First-principles data

WFe2Be (Fm-3m) by r2SCAN => shear modulus 101 GPa, Young's modulus 250 GPa
CrB2 (chromium diboride) (R-3m) by PBEsol => mean linear thermal expansion at 300 K in the full quasi-harmonic approximation by PBEsol 5.1 10⁻⁶/K, share of the positive part of the expansion at 300 K that modes with a negative Grüneisen parameter cancel, by PBEsol 0.00 % [experimental value: CrB2 (hexagonal, P6/mmm): linear thermal expansion coefficient = 10.5 10⁻⁶/K]
SrLaCuN2 (I4mm) by PET-MAD, harmonic, on a structure that the potential relaxed and DFT didn't => lowest optical phonon at Γ (negative if imaginary) by a learned potential 103 cm⁻¹, highest phonon at Γ without the LO shift by a learned potential 622 cm⁻¹, lowest phonon among the waves that double the cell (negative if imaginary) by a learned potential 42 cm⁻¹, most imaginary phonon (negative, or 0 if there is none) by a learned potential 0 cm⁻¹, top of the phonon spectrum by a learned potential 648 cm⁻¹, mean phonon frequency by a learned potential 238 cm⁻¹
Ag2PtMoTe6 (P2_1/c) by r2SCAN+rVV10 => density 7.98 g/cm³, energy above competing phases 47 meV/atom, cohesive energy 3.55 eV/atom, states at Fermi level 0.07 per eV per atom
Li4Hg2O3 (P4/mmm) by r2SCAN => net moment 0.0 μB per atom
Cr2Ru3Al(0001) slab (P-3m1) by r2SCAN => surface energy 2.8 J/m²
CuSc2Te2F4 (P4mm) by r2SCAN+rVV10 => volume 20 Å³ per atom
MnInO(AsO4) (Cc) by r2SCAN+U+rVV10 => net moment 0.0 μB per atom
NbWO4(010) slab (P2_1) by r2SCAN => surface energy 1.5 J/m²
ScTiCoPd5 (P4/mmm) by r2SCAN => energy of formation -0.7 eV per atom
MnAl3Ge (Pmm2) by r2SCAN => energy of formation -0.1 eV per atom
Mg4Se3S (R3m) by r2SCAN+rVV10 => energy of formation -1.5 eV per atom
HgBeTe2(100) slab (Pna2_1) by r2SCAN+rVV10 => surface energy 0.3 J/m²
NaPmO2 (R-3m) by r2SCAN => volume 15 Å³ per atom
Ge3S5 (R-3m) by r2SCAN+rVV10 => net moment 0.0 μB per atom
NbPSe (R-3m) by r2SCAN+rVV10 => density 5.56 g/cm³, cohesive energy 5.15 eV/atom, states at Fermi level 0.423 per eV per atom
TiGeO3 (R-3) by r2SCAN+U+rVV10 => density 4.05 g/cm³, energy above competing phases 119 meV/atom
NiCuCd2Zn2 (Amm2) by r2SCAN+rVV10 => energy of formation -0.1 eV per atom
Ba2Sn2Te (R-3m) by r2SCAN => bulk modulus 34 GPa
Mn13Si2 (Cmmm) by r2SCAN => energy of formation 0.0 eV per atom
ZrV2S5 (P-1) by r2SCAN+rVV10 => energy above competing phases 27 meV/atom
CaMgPb (Pnma), (100) surface by r2SCAN => work function 2.2 eV
TaNiB(210) slab (Pnma), ISPIN = 1 by r2SCAN => work function 4.6 eV
La4NiSb5 (P4mm) by r2SCAN+rVV10 => net moment 0.0 μB per atom